{"formula": "CuAl3P2Se2", "sg": "P-4m2", "case": "+2% biaxial strain in the (001) plane", "xc": "DFT (r2SCAN)", "remark": "doubtful", "static dielectric constant": 9.4}
{"formula": "Sr3Ca3GeO8", "sg": "No. 12", "xc": "AM05", "calculated band gap [eV]": 2.06}
{"formula": "Cd3Pt4Al", "sg": "No. 139", "xc": "PET-OMAD-S (machine-learned potential)", "shear modulus (Hill average) [GPa]": 55.44, "Young's modulus (Hill average) [GPa]": 149.5, "elastic constant C11 [GPa]": 217.2, "elastic constant C12 [GPa]": 131.2, "elastic constant C13 [GPa]": 141.7, "elastic constant C33 [GPa]": 220.2}
{"formula": "ordered AuBr1.5Cl0.5", "sg": "No. 6", "case": "under an applied pressure of 8 GPa", "xc": "r²SCAN+D3(BJ)", "lowest optical phonon at the zone centre (negative if imaginary) [cm⁻¹]": 51.65}
{"formula": "BaCdPt2In", "sg": "No. 22", "xc": "HISS+SOC", "density of states within about 0.4 eV of the Fermi level [states/eV per atom]": 0.395}
{"formula": "Y2ScGaN4", "sg": "No. 160", "xc": "DFT (PBEsol)", "remark": "without LO-TO splitting", "highest zone-center phonon frequency [cm⁻¹]": 606}
{"formula": "ZrTi2SSe5", "sg": "No. 156", "case": "with the lattice vectors of ZrSn2SSe5", "xc": "rVV10", "lowest optical phonon at the zone centre (negative if imaginary) [cm⁻¹]": -72.87}
{"formula": "CrPt5", "sg": "No. 123", "xc": "r²SCAN+rVV10", "net magnetic moment [μB per atom]": 0.39}
{"formula": "ordered Sr0.5Ca0.5O", "sg": "No. 166", "case": "biaxial ε_∥ = -3%, (11-20) plane", "xc": "hybrid DFT (HSE06)", "calculated band gap [eV]": 4.81}
{"formula": "wurtzite CdS", "sg": "No. 186", "case": "uniaxially strained by -2% along [0001]", "xc": "DFT (PBEsol)", "remark": "doubtful", "static dielectric constant": 9.5, "observed": "unstrained CdS (P63mc): static permittivity 9.53 (single crystal, SAW substrate)"}
{"formula": "InGa5BAs7", "sg": "R3m", "case": "+3% uniaxial strain along [0001]", "xc": "hybrid DFT (HSE06)", "energy relative to the unstrained cell [meV/atom]": 9.204, "uniaxial stress, positive in tension [GPa]": 4.399}
{"formula": "Nb3IrPt2", "sg": "P4/mmm", "xc": "DFT (r2SCAN)", "formation energy [eV per atom]": -0.68}
{"formula": "Zr2Se", "sg": "No. 129", "xc": "revTPSS", "density of states within about 0.2 eV of the Fermi level [states/eV per atom]": 0.749}
{"formula": "ZrRuFeSn", "sg": "No. 216", "case": "under uniaxial strain of +2.4% in the [110] direction, other dimensions fixed", "xc": "DFT (r2SCAN)", "mean distance to the nearest neighbour [Å]": 2.740, "shortest distance from Ru to its first shell of neighbours [Å]": 2.744, "longest distance from Ru to its first shell of neighbours [Å]": 2.785}
{"formula": "SrSnSO6", "sg": "No. 149", "xc": "BEEF-vdW", "formation energy [eV per atom]": -1.61}
{"formula": "HfZr2S2Se4", "sg": "No. 156", "case": "under an applied pressure of 6 GPa", "xc": "rVV10", "remark": "without LO-TO splitting", "highest zone-center phonon frequency [cm⁻¹]": 325}
{"formula": "LiCuGa2Se2S2", "sg": "C2", "case": "-1.2% biaxial strain in the (010) plane", "xc": "DFT (PBEsol)", "lowest optical phonon at the zone centre (negative if imaginary) [cm⁻¹]": 70.34}
{"formula": "PbRhF6", "sg": "No. 148", "xc": "DFT (r2SCAN)", "lowest optical phonon at the zone centre (negative if imaginary) [cm⁻¹]": -94.64}
{"formula": "MgAl2TiO6", "sg": "No. 146", "xc": "rigid-ion Morse (force field)", "shear modulus (Hill average) [GPa]": 100.7, "Young's modulus (Hill average) [GPa]": 260.9, "elastic constant C11 [GPa]": 386.7, "elastic constant C12 [GPa]": 159.2, "elastic constant C13 [GPa]": 110.5, "elastic constant C33 [GPa]": 375.8}
{"formula": "SnPb2SiO8", "sg": "No. 65", "xc": "DFT (PBEsol)", "lowest optical phonon at the zone centre (negative if imaginary) [cm⁻¹]": 56.89}
{"formula": "Au2Cu3", "sg": "No. 139", "case": "under an applied pressure of 3 GPa", "xc": "DFT (r2SCAN)", "lattice constant a [Å]": 3.055, "lattice constant c [Å]": 14.64, "density [g/cm³]": 14.22, "mean distance to the nearest neighbour [Å]": 2.578}
{"formula": "Mg3TaNb2N6", "sg": "No. 12", "xc": "hybrid DFT (HSE06)", "calculated band gap [eV]": 0.00}
{"formula": "SrGeV2O8", "sg": "P-3", "xc": "DFT (PBEsol)", "calculated band gap [eV]": 3.21}
{"formula": "TiNbSe4", "sg": "P2/m", "xc": "GFN1-xTB (tight binding)", "remark": "doubtful: it relaxed to a cell whose proportions differ from the given one's by over 8%", "volume [Å³ per atom]": 17.6}
{"formula": "Sc2OSeF2", "sg": "No. 166", "xc": "hybrid DFT (HSE06)", "volume [Å³ per atom]": 13.2}
{"formula": "Cs2KNaOI2", "sg": "No. 71", "case": "biaxial ε_∥ = +2.4%, (001) plane", "xc": "N12", "mean electronic relative permittivity": 3.047, "long-wavelength refractive index (mean over directions)": 1.746}
{"formula": "Al3NP2", "sg": "Imm2", "case": "at 5 GPa", "xc": "DFT (r2SCAN)", "remark": "without LO-TO splitting", "highest zone-center phonon frequency [cm⁻¹]": 701}
{"formula": "RuCuAl", "sg": "No. 129", "case": "with the lattice vectors of FeCuAl", "xc": "DFT (r2SCAN)", "lowest optical phonon at the zone centre (negative if imaginary) [cm⁻¹]": 137.3}
{"formula": "InPO4", "sg": "I-4", "xc": "N12", "remark": "doubtful", "hole mass (harmonic mean over directions) [m_e]": 5.912}
{"formula": "Be2HgZnSe4", "sg": "No. 156", "xc": "hybrid DFT (HSE06)", "density [g/cm³]": 5.823, "mean distance to the nearest neighbour [Å]": 2.334, "lattice constant a [Å]": 3.881, "lattice constant c [Å]": 13.12, "mean distance from the Se site to its 4 nearest neighbours [Å]": 2.415}
{"formula": "BaAu2SiTe4", "sg": "No. 23", "xc": "hybrid DFT (HSE06)", "mean electron effective mass [electron masses]": 0.36}
{"formula": "wurtzite SiC", "case": "shear strain of +4.5% between the [11-20] and [1-100] directions", "xc": "GFN1-xTB (tight binding)", "calculated band gap [eV]": 2.58, "observed": "unstrained SiC (2H, P63mc): band gap 3.2 eV"}